First-principles data

| crystal | space group | system | method | remark | result | lab value |
|---|---|---|---|---|---|---|
| B82-Zr2Al | P63/mmc | (10-10) surface | r2SCAN | - | work function 3.5 eV | - |
| PtIn17Se27 | R3, No. 146 | - | r²SCAN+rVV10 | - | bulk modulus 31 GPa | - |
| Ag5Ga | C2/m, No. 12 | - | r²SCAN+rVV10 | - | net moment 0.0 μB/atom | - |
| Ta2Mo3 | I4/mmm, No. 139 | - | RPBE | - | adsorption energy of H by RPBE -0.724 eV; adsorption energy of CO by RPBE -1.66 eV; adsorption energy of H less that of CO by RPBE 0.93 eV | - |
| rhombohedral double perovskite Ba2BiSbO6(11-20) slab | - | - | r²SCAN+rVV10 | may be polar | surface energy 1.5 J/m2 | - |
| LiSmSe2 | I41/amd, No. 141 | - | r²SCAN+rVV10 | - | volume 24 Å³/atom | - |
| CaIrB | Pnma, No. 62 | - | r2SCAN | - | net moment 0.0 μB/atom | - |
| Cu2InBS4 | I-4, No. 82 | - | r²SCAN+rVV10 | - | volume 17 Å³/atom | - |
| ScTi15S32 | R-3m, No. 166 | - | r²SCANh | - | volume 20 Å³/atom | - |
| CdBeO2 | I-42d, No. 122 | - | r²SCAN+rVV10 | - | density-of-states mass of the electrons 0.34 mₑ; density-of-states mass of the holes 8.09 mₑ; electrons' least distance to the next band, among the states near their edge 4.16 eV; electron mass in the lightest direction 0.34 mₑ; electron mass in the heaviest direction 0.35 mₑ; distance from the electrons' edge to the other spin's 0.00 eV | - |
| Mg2TeSe | R3m, No. 160 | P replacing Se (P_Se) | the study of a defect (r²SCAN+rVV10, along one configuration coordinate) | - | width of the defect's emission band at half its height, at 300 K 0.38 eV; defect's Huang-Rhys factor 12.9 | - |
| ZrMoO4 | P2/c | - | r²SCAN+U+rVV10 | - | bulk modulus 212 GPa | - |
| PrRh2Pb | Fm-3m, No. 225 | - | r2SCAN | - | energy of formation -0.5 eV/atom | - |
| Ti3Mo2Tc3 | Immm | - | r2SCAN | - | density 8.69 g/cm³; energy above competing phases -15 meV/atom; cohesive energy 5.97 eV/atom; states at Fermi level 0.54 per eV per atom | - |
| Sc17OsMo3O36 | P1, No. 1 | - | r2SCAN | the magnetic order is undecided | net moment 0.0 μB/atom | - |
| Ca5MnO6 | C2/m, No. 12 | - | HSE06 | - | theoretical band gap 4.4 eV | - |
| zincblende gallium monoarsenide | - | against: water | G₀W₀@r²SCAN | - | theoretical band gap by G0W0 1.44 eV | band gap = 1.43 eV (bulk) |
| Th2Cu | I4/mcm, No. 140 | - | r²SCAN+rVV10 | - | elongation of the equilibrium shape 1; flatness of the equilibrium shape 1.01; mean surface energy of the equilibrium shape 1.47 J/m²; formation energy of a 5 nm particle 0.209 eV per atom; sphericity of the equilibrium shape 0.97; share of the equilibrium shape on {001} 4.9 % | - |
| Li16Mn7VTe8O48 | R3, No. 146 | - | r²SCAN+U | - | energy of formation -1.8 eV/atom | - |
| Mg8Pd | I4/mmm, No. 139 | - | r²SCAN+rVV10 | - | bulk modulus 47 GPa | - |
| Sc3RhO6 | R-3, No. 148 | Ru interstitial defect (Ru_i) | the study of a defect (r²SCAN, against HSE06's band edges) | - | defect's formation energy in mid-gap, under the growth that favours it 5.74 eV; interstitial's formation energy in mid-gap, from its element 5.07 eV; defect's formation energy in mid-gap on its cheapest site, under the growth that favours it 5.74 eV | - |
| Ca2Mg(PO4)2 | P21/c, No. 14 | - | r2SCAN | - | volume 12 Å³/atom | - |
| Bi3TeSe6 | P21/m | (10-1) surface | r²SCAN+rVV10 | - | surface energy 0.3 J/m2 | - |
| BaW2O6(0 0 1) slab | Cmcm, No. 63 | - | r2SCAN | - | surface energy 1.2 J/m2 | - |